Simulation summary

r2SCAN on r2SCAN+rVV10 geometries run on α-cristobalite SiO2(101) surface with 4.9 single silanol groups per nm², C atom (in a molecule with no bond to the surface; bonded to 2 H and 2 C) of intact adsorbed (2,4-dimethylpentadienyl)(ethylcyclopentadienyl)ruthenium, coverage 0.61 per nm² finished: initial-state Bader charge of C (no core hole) = 0.17 e, Bader charge on core-ionised C, counting the hole's positive charge = -1.10 e, ΔN_Bader of the adsorbate (core-hole state minus ground state, overestimates charge transfer) = 0.05
r2SCAN on r2SCAN+rVV10 geometries run on hydroxylated (-111) face of monoclinic-phase HfO2 bearing 2.3 terminal and 2.3 bridging OH groups per square nanometer, C atom (in C5H9O2; bonded to 3 H and C; one of 3 alike) of reacted tBuCOOH (split into C5H9O2 (on Hf) and H (on O)), coverage 0.76 per nm² (remark: other products may be lower) finished: initial-state Bader charge of C (no core hole) = 0.07 e, Bader charge on core-ionised C, counting the hole's positive charge = -1.08 e, ΔN_Bader of the adsorbate (core-hole state minus ground state, overestimates charge transfer) = 0.09, full span of initial-state C 1s XPS shifts within the set of like atoms (highest − lowest) = 0.26 eV